| formula | method | remark | ΔE_diss(0 K) [eV] |
|---|---|---|---|
| the gas-phase dissociation Te(NHMe)2 → Te(NHMe) + NHMe | PBE0-D3(BJ)//ωB97X-D3(BJ) | not checked against measurements | 1.94 |